- YPtAs [P-6m2]: vdW-DF2 bulk modulus 90 GPa
- ruthenium, +3% uniaxial strain along [0001]: r2SCAN meta-GGA length of lattice vector a 2.686 Å, unit-cell edge length c 4.397 Å, crystal density 12.22 g/cc, mean nearest-neighbour distance 2.686 Å, min. Ru–1NN distance 2.686 Å, distance from ruthenium to the furthest atom in its first coordination sphere 2.690 Å [measured: unstrained Ru (P63/mmc): density = 12.2 g/cm³ (at STP); unstrained Ru (hexagonal, P63/mmc): a = 2.706 Å (293 K)]
- rhombohedral ZrNb₂C₂ (zirconium niobium carbide) [No. 166]: r2SCAN meta-GGA ρλ figure of merit for c-axis transport 24.48 10⁻¹⁶ Ω m²
- Zr3TaN [Pm-3m]: SG4 formation energy -0.71 eV atom⁻¹